Computed values

Compound & Space group & System & Theory & Remark & Result \\
\hline
Ga3PAs2 & Imm2 & - & GFN1-xTB (tight binding) & - & average volume per atom 23.5 Å³ per atom \\
CuGaSnTe4 & I-4 & on the lattice of CuAlSnTe4 & DFT (PBEsol) & without LO-TO splitting & highest optical phonon frequency at Γ 199 cm⁻¹ \\
Na2Zn2PAs & P-6m2 & - & PET-OMat-S (machine-learned potential) & - & C44 12.42 GPa; Poisson's ratio (Hill) 0.236; longitudinal sound speed in the polycrystalline material 4.278 km s⁻¹; shear sound speed (polycrystalline) 2.515 km s⁻¹; Debye temperature derived from elastic moduli 297.7 K \\
TiHfSb & P4/nmm & - & hybrid DFT (HSE06) & - & calculated electronic band gap 0.00 eV \\
Ba2MgCdAu4Zn4 & C2/m & - & DFT (r2SCAN) & - & average volume per atom 22.6 Å³ per atom \\
HfTaSi2CGe3 & Cm & - & hybrid DFT (HSE06) & - & average volume per atom 18.3 Å³ per atom \\
In5As3Sb2 & Imm2 & - & PET-MAD-S 1.6 (machine-learned potential) & - & modulus of rigidity (Hill average) 22.69 GPa; Young's modulus E in the Hill approximation 59.06 GPa; Poisson's ratio (Hill) 0.301; empirical-model Hv 3.427 GPa; longitudinal sound speed in the polycrystalline material 3.773 km s⁻¹; shear sound speed (polycrystalline) 2.012 km s⁻¹ \\
ordered Ga0.5Al0.5P0.5As0.5 & R3m & -1% uniaxial strain along [0001] & DFT (PBEsol) & - & lowest optical-branch frequency at the BZ center (negative for an imaginary mode) 70.56 cm⁻¹ \\